Computed values

Q: What does HSE give for CaMg2GaN3 [#8]?
A: The calculated electronic band gap is 2.4 eV.

Q: What does HSE give for ordered Mg0.5Cd0.5S [#156]?
A: The calculated electronic band gap is 3.0 eV.

Task: estimate the DD-r²SCANH with spin-orbit coupling result for Cs2SnI2Cl2 [#42].
Answer: calculated electronic band gap 2.8 eV
Experiment gives Cs2SnI2Cl2 (I4/mmm) an optical gap of 2.62 eV (powder, diffuse reflectance).

Q: What does DD-r²SCANH with spin-orbit coupling give for PbBrCl [Pnma]?
A: The calculated electronic band gap is 4.3 eV.

Task: estimate the HSE result for Sr2(CO3)F2 [#8].
Answer: calculated electronic band gap 6.3 eV

Q: What does HSE give for chalcopyrite LiGaTe2 [I-42d]?
A: The calculated electronic band gap is 2.5 eV.
As measured, LiGaTe2 (I-42d) has a band gap of 2.41 eV (chalcopyrite, single crystal, 298 K).

Q: What does HSE give for SnClF3 [I4mm]?
A: The calculated electronic band gap is 4.0 eV.

Task: estimate the HSE result for YInP2Se6 [P21].
Answer: calculated electronic band gap 1.6 eV

Q: What does DD-r²SCANH with spin-orbit coupling give for fluorite-type BaCl2?
A: The calculated electronic band gap is 8.7 eV.

Task: estimate the HSE result for AcCdSnH [#156].
Answer: calculated electronic band gap 0.5 eV

Q: What does r²SCAN give for KFeSe2 [#12]?
A: The calculated electronic band gap is 1.1 eV.

Task: estimate the r²SCAN result for CuAgSn [#62].
Answer: calculated electronic band gap 0.0 eV

Task: estimate the r²SCAN+rVV10 result for K4Zr3Se14 [#15].
Answer: calculated electronic band gap 1.7 eV

Task: estimate the r²SCAN result for TiSi11N16 [#81].
Answer: calculated electronic band gap 2.9 eV

Task: estimate the DD-RSH-CAM with spin-orbit coupling result for LiSbTe2 [#166].
Answer: calculated electronic band gap 0.8 eV

Q: What does r²SCAN+rVV10 give for CsNa4Bi4 [#123]?
A: The calculated electronic band gap is 0.0 eV.

Q: What does r²SCAN+rVV10 give for La2Te2S [#36]?
A: The calculated electronic band gap is 1.5 eV.

Q: What does HSE give for SrMgH2F2 [#36]?
A: The calculated electronic band gap is 4.8 eV.

Task: estimate the r²SCAN result for ZnH4C4O4 [#5].
Answer: calculated electronic band gap 5.5 eV

Task: estimate the HSE result for ZnSe2O5 [#60].
Answer: calculated electronic band gap 4.4 eV

Task: estimate the HSE result for SrIn2P2 [#194].
Answer: calculated electronic band gap 1.0 eV

Q: What does HSE give for AgC4N3 [#167]?
A: The calculated electronic band gap is 4.0 eV.

Q: What does r²SCAN give for NaBi2Cl3 [#191]?
A: The calculated electronic band gap is 0.0 eV.

Q: What does G0W0 with spin-orbit coupling give for BiSF [P4/nmm]?
A: The calculated electronic band gap is 2.0 eV.